Simulation summary

| Crystal | Symmetry | Case | Method | Greatest distance moved by any host atom [Å] |
|---|---|---|---|---|
| TaNbP2 | Cm | neutral Ta interstitial, 36-atom cell | r²SCAN | 1.600 |
| Mg2GaAl3O8 | C2/m | point defect H_i^0, supercell of 28 atoms | PBE | 0.360 |
| Al4PAs3 | Amm2 | point defect Cu_i^0, supercell of 32 atoms | PBE | 0.084 |
| InGa3Se3S | P3m1 | point defect S_i^0, supercell of 32 atoms | PBE+D3(BJ) | 1.103 |
| rock-salt SrO | Fm-3m | neutral Sr interstitial, 32-atom cell | r²SCAN | 0.500 |
| Mg2Sc | P63/mmc | point defect Ar_i^0, supercell of 24 atoms | r²SCAN | 0.365 |
| SrPd2Ge2 | I4/mmm | point defect Sr_i^0, supercell of 25 atoms | PBEsol | 1.387 |
| Sn3Ge3N8 | R3 | neutral Ge interstitial, 28-atom cell | PBEsol | 1.151 |
| Na2MgSiO4 | Pc | point defect Vac_O^0 (site 2 of 4), supercell of 32 atoms | PBE | 0.139 |
| Hf4SnGeSi2O16 | P-4m2 | neutral O vacancy (site 2 of 4), 24-atom cell | PBEsol | 0.494 |
| NbW2 | I4/mmm | neutral H interstitial, under -1.6% of biaxial strain in the (001) plane, 27-atom cell | PBE | 0.073 |
| BaSrIn4As4 | P-3m1 | point defect Li_i^0, supercell of 30 atoms | PBE | 0.257 |